With r2SCAN+rVV10 on rev-vdW-DF2 geometries, we obtain for an ordered monolayer of the phosphonic acid C6H2F5O3P (R-PO(OH)2 → RPO3H* + H*, R = pentafluorophenyl, H* on a surface anion) on clean monoclinic HfO2(-111) (remark: this kind of calculation missed its lab check; at one density or more, protons moved, so the layer isn't quite the equation's product) a packing density with the lowest energy per molecule (out of 2.29 and 3.44) of 2.29 molecules/nm². Calculations on an ordered monolayer of the phosphonic acid C4H11O3P (R-PO(OH)2 → RPO3H* + ½ H2, R = butyl) on bare RuAl(110) surface with rev-vdW-DF2 (remark: this kind of calculation missed its lab check; r2SCAN+rVV10's magnetism here may be an artefact) yield a packing density with the lowest energy per molecule (out of 3.19 and 3.99) of 3.19 molecules/nm². With r2SCAN+rVV10 on rev-vdW-DF2 geometries, we obtain for an ordered monolayer of the alkyne C12H5F17 (R-C≡CH → RCC* + ½ H2, R = 1H,1H,2H,2H-perfluorodecyl) on bare Ir(111) surface (remark: this kind of calculation missed its lab check) a packing density with the lowest energy per molecule (out of 2.24, 2.62 and 3.14) of 2.62 molecules/nm².